According to r2SCAN and r2SCAN+rVV10, Ag3 S2 Se2 Ta1 (Cmm2, orthorhombic) (remark: signs depend on the cell's orientation) has an ionic contribution to the Pockels coefficient r33 of -0.18 pm/V, an ionic contribution to the Pockels coefficient r51 of 0.14 pm/V, an ionic contribution to the Pockels coefficient r23 of -0.10 pm/V, an ionic contribution to the Pockels coefficient r13 of 0.40 pm/V and an ionic contribution to the Pockels coefficient r42 of -0.28 pm/V. At the DFT (r2SCAN) level, Ag2 Ge1 Mg1 S4 (Pmn21, orthorhombic) (remark: signs depend on the cell's orientation) shows an ionic contribution to the Pockels coefficient r33 of -0.90 pm/V, an ionic contribution to the Pockels coefficient r23 of 0.97 pm/V, an ionic contribution to the Pockels coefficient r42 of 0.48 pm/V, an ionic contribution to the Pockels coefficient r51 of 0.95 pm/V and an ionic contribution to the Pockels coefficient r13 of 0.16 pm/V. According to DFT (r2SCAN), O5 Se1 Sr2 (I4mm, tetragonal) (remark: signs depend on the cell's orientation) has an ionic contribution to the Pockels coefficient r33 of -2.23 pm/V, an ionic contribution to the Pockels coefficient r51 of 1.89 pm/V and an ionic contribution to the Pockels coefficient r13 of -0.10 pm/V. According to DFT (r2SCAN), ZnS (P63mc) (remark: signs depend on the cell's orientation) has an ionic contribution to the Pockels coefficient r33 of -0.52 pm/V, an ionic contribution to the Pockels coefficient r51 of 0.27 pm/V and an ionic contribution to the Pockels coefficient r13 of 0.27 pm/V.